Simulation summary

We ran Meep, on r2SCAN+rVV10 with the gap of HSE06 on PbHg3Ti4O12 (space group Im-3) and found that its efficiency η of a metalens zone (λ = 633 nm) is 74 %.

When Sr4Ti3Nb2O15 (space group R-3m) is calculated with Meep, on r2SCAN with the gap of HSE06, the efficiency η of a metalens zone (λ = 633 nm) is 45 %.

When AgBiTi2O6 (space group R3) is calculated with Meep, on r2SCAN with the gap of HSE06, the efficiency η of a metalens zone (λ = 633 nm) is 57 %.

When monoclinic Au8ZnHg3O16 (space group C2, monoclinic) is calculated with Meep, on r2SCAN+rVV10 with the gap of HSE06, the efficiency η of a metalens zone (λ = 633 nm) is 76 %.

We ran Meep, on r2SCAN with the gap of HSE06 on rhombohedral Al4Mg3C4Se (space group R-3m, rhombohedral) and found that its efficiency η of a metalens zone (λ = 633 nm) is 70 %.